Calculated properties

formula, symmetry, system, functional, remark, result
CCCHO* → CHCC* + O* on Rh(211), -, -, optB88-vdW//rev-vdW-DF2, the same calculation in rev-vdW-DF2 missed its lab check, "intrinsic activation energy of the surface step, from the adsorbed reactant 1.05 eV"
MgO, Fm-3m, "primary O recoil, PKA bonded to 6 Mg, 184-atom supercell, T = 0 K, recoil about 3° off [111] and 53° from the direction to a bonded neighbor, impact parameter 0.2 Å with the Mg atom 3.6 Å ahead", r2SCAN molecular dynamics, -, max. PKA displacement (E_PKA = 11.9 eV) 1.64 Å; max. PKA displacement (E_PKA = 14.3 eV) 1.84 Å; max. PKA displacement (E_PKA = 17.2 eV) 2.01 Å; max. PKA displacement (E_PKA = 20.6 eV) 2.19 Å; max. PKA displacement (E_PKA = 24.8 eV) 2.34 Å; max. PKA displacement (E_PKA = 29.7 eV) 2.45 Å
"amorphous SiO2 with a methylated surface, used as a model of SiOCH, having 2.8 Si-CH3 and 1.4 OH per square nanometer", -, "reaction OH* + PhSH → SPh* + H2O (PhSH = benzenethiol), 1.45 nm² periodic slab model", rev-vdW-DF2//r2SCAN+rVV10, not checked against measurements; one patch of a glass that a learned potential made; the slab may have a lower form, "ΔE, separated reactants → adsorbed products 0.15 eV; ΔE_rxn (separated reactants → separated products) 0.48 eV; annealed-surface reaction energy, separated reactants to separated products 0.27 eV; energy required to desorb the gaseous product 0.32 eV"
gaseous Co(CO)(NO)(PH3)⁻, -, "doublet, anion of: carbonyl(nitrosyl)(phosphine)cobalt", ωB97X-D3(BJ), -, Hirshfeld spin population on the nitrosyl ligand 1.33; Hirshfeld spin population on the PH₃ ligand 0.11
gaseous GeH2(tBu), -, name: (tert-butyl)dihydridogermanium, ωB97M-V//ωB97X-D3(BJ), -, change in cation energy upon geometry optimization from the neutral structure -0.83 eV; anion energy change on optimisation from the neutral molecule's geometry -0.61 eV
gas-phase reaction Cu(hfac)(PEt3) → Cu(hfac) + PEt3, -, hfac: hexafluoroacetylacetonato, a collision-limit estimate on r2SCAN-D4//PBE0-D3(BJ), not checked against measurements, log10 of an upper bound on the high-pressure rate constant in s⁻¹ at 200 °C -7.1; log10 of an upper bound on the high-pressure rate constant in s⁻¹ at 300 °C -2.5; log10 of an upper bound on the high-pressure rate constant in s⁻¹ at 400 °C 0.6
"Lu,Ta-codoped polar orthorhombic HfO2 (Pca2₁) with 6.25% Lu and 6.25% Ta on the cation sites", -, "mechanically free, single Hf28Lu2Ta2O64 SQS, monodomain, long axis as 1, polarization as 3, sign of P taken from the fluorite reference", DFT-HSE06, not checked against measurements, stiffness tensor element c44 97 GPa; stiffness tensor element c55 89 GPa; stiffness tensor element c66 132 GPa
bare Ru(0001), -, "reaction SiH2(NEt2)2 → C8H21N2Si* + H* (by C-H scission; SiH2(NEt2)2 = bis(diethylamino)silane), 1.57 nm² cell, gas at 10 Pa", transition-state theory on r2SCAN+rVV10, this method missed its lab check on sticking probabilities; a lower path may exist; other bonds change too; with estimated vibrations, "log10 of the net turnover frequency in s⁻¹ at 150 °C, neglecting competing reactions 4.3; log10 of the net turnover frequency in s⁻¹ at 250 °C, neglecting competing reactions 4.2; log10 of the net turnover frequency in s⁻¹ at 350 °C, neglecting competing reactions 4.2; log10 of the net turnover frequency in s⁻¹ at 450 °C, neglecting competing reactions 4.2"